{"formula": "CeFe8Si4", "sg": "I4/mmm", "xc": "r2SCAN", "formation energy [eV per atom]": -0.24}
{"formula": "Cs3MnF7", "sg": "P4/mbm, No. 127", "xc": "r2SCAN", "formation energy [eV per atom]": -3.00}
{"formula": "Ti2Fe3Al", "sg": "P63/mmc, No. 194", "xc": "r2SCAN", "formation energy [eV per atom]": -0.31}
{"formula": "Mn2HfSb", "sg": "I4/mmm", "xc": "r2SCAN", "formation energy [eV per atom]": -0.15}
{"formula": "Zr6TcSn2", "sg": "P-62m, No. 189", "xc": "r2SCAN", "formation energy [eV per atom]": -0.44}
{"formula": "Na2Si(BO3)2", "sg": "R-3m, No. 166", "xc": "r²SCAN+rVV10", "formation energy [eV per atom]": -2.55}
{"formula": "Ni3Te2", "sg": "P21/m", "xc": "r2SCAN", "formation energy [eV per atom]": -0.15}
{"formula": "BaSiF6", "sg": "R-3m, No. 166", "xc": "r²SCAN0", "formation energy [eV per atom]": -3.96, "measured": "formation enthalpy = -2952 kJ/mol"}
{"formula": "AlCrF5", "sg": "Cmmm, No. 65", "xc": "r²SCAN+U", "formation energy [eV per atom]": -3.30}
{"formula": "ZrS2", "sg": "Pnnm, No. 58", "xc": "PBE", "formation energy [eV per atom]": -1.45, "measured": "ZrS2 (hexagonal, P-3m1): formation enthalpy = -577.4 kJ/mol (298 K)"}
{"formula": "NaAlH4", "sg": "P-1, No. 2", "xc": "PBE", "formation energy [eV per atom]": -0.12, "measured": "NaAlH4 (I41/a): formation enthalpy = -115.5 kJ/mol, or -0.1995 eV/atom (298 K)"}
{"formula": "Be2NI", "sg": "P-421m", "xc": "r²SCAN+rVV10", "formation energy [eV per atom]": -0.83}
{"formula": "Pa2Mo3Al", "sg": "P63/mmc, No. 194", "xc": "PBE", "formation energy [eV per atom]": -0.09}
{"formula": "CsLiCl2", "sg": "P4/nmm, No. 129", "xc": "optB86b-vdW", "formation energy [eV per atom]": -2.12}
{"formula": "KAs4O6F", "sg": "C2/m, No. 12", "xc": "r²SCAN+rVV10", "formation energy [eV per atom]": -1.55}
{"formula": "WFeSn", "sg": "F-43m", "xc": "r²SCAN+rVV10", "formation energy [eV per atom]": 0.31}
{"formula": "LiV2H4", "sg": "C2/m, No. 12", "xc": "r2SCAN", "formation energy [eV per atom]": -0.25}
{"formula": "GeP", "sg": "C2/m", "xc": "r2SCAN", "formation energy [eV per atom]": 0.04}
{"formula": "Sc3IrC", "sg": "Pm-3m, No. 221", "xc": "PBE", "formation energy [eV per atom]": -0.53}
{"formula": "TaSe2", "sg": "P-3m1, No. 164", "xc": "r²SCAN+D4", "formation energy [eV per atom]": -0.94}
{"formula": "LuFe2", "sg": "P63/mmc, No. 194", "xc": "r2SCAN", "formation energy [eV per atom]": -0.04}
{"formula": "CsLiZnO2", "sg": "I-4m2, No. 119", "xc": "r2SCAN", "formation energy [eV per atom]": -1.67}
{"formula": "Mn(OH)3·H2O", "sg": "Pc", "xc": "r2SCAN", "formation energy [eV per atom]": -1.26}
{"formula": "UCo2B2", "sg": "I4/mmm, No. 139", "xc": "r2SCAN", "formation energy [eV per atom]": -0.37}